DFT results

r²SCAN gives BaPd2InGe (space group P4/nmm, tetragonal) a width of the hyperbolic region of 0.00 eV and an average interband dielectric loss factor ε″ over the 800–2500 nm band of 35.
r²SCAN predicts that Y3RhIr2Zn2Sn (space group Amm2) has a volume of 19.7 Å³ per atom.
r²SCAN gives Sr10Mg5W3Mo2O30 (space group I4/m, tetragonal) an electric field gradient Vzz at Mo of 0.59 ×10²¹ V/m², a molybdenum electric field gradient (EFG) asymmetry parameter of 0.00, an abs(CQ) for Mo of 0.313 MHz and a highest Mo NQR frequency of 0.094 MHz.
r2SCAN+rVV10 predicts that C28H24N2O4S2 (space group P-1) has an electron DOS mass mde of 6.5 m_e, an effective density of states in the conduction band at 300 K of 4.1e+20 cm⁻³, an energy separation to the next conduction band of 0.53 eV, an effective mass (holes) of 3.2 m_e, a hole DOS mass mdh of 8.1 m_e and an effective valence band density of states (300 K) of 5.7e+20 cm⁻³.
r²SCAN predicts that Mn3InSb5 (space group P6/mmm) has a centre of gravity of the occupied Sb 5s states with respect to the Fermi energy of -9.34 eV, a n(Sb 5p) per atom summed over filled states of 3.4 and a centre of gravity of the occupied Sb 5p states with respect to the Fermi energy of -3.19 eV.
r2SCAN+rVV10 predicts that La4As3F (space group Cmmm, orthorhombic) has a real permittivity ε′ at 633 nm of 7.1 and an imaginary part of the relative permittivity at 633 nm of 3.7.
r²SCAN predicts that TiSnBi (space group Fddd, orthorhombic) has a Ti 3d partial density of states at the Fermi level per eV per Ti atom of 0.74, a Sn 5s partial density of states at the Fermi level per eV per Sn atom of 0.014, a Sn 5p partial density of states at the Fermi level per eV per Sn atom of 0.29, a Bi 6s partial density of states at the Fermi level per eV per Bi atom of 0.009 and a Bi 6p partial density of states at the Fermi level per eV per Bi atom of 0.29.
r²SCAN predicts that Ti4VAu3 (space group P4/mmm, tetragonal) has a DOS at EF with SOC of 0.90 per eV per atom.